## ordered W0.5Mo0.5S2 (space group R3m), neutral Mo monovacancy (V_Mo), 24-atom cell
vdW-DF-cx results
remark: doubtful: the moment doesn't fit the electron count, so bands are partly filled on this k-mesh
net spin moment of the cell: 1.835 μB
largest spin moment on one atom: 0.252 μB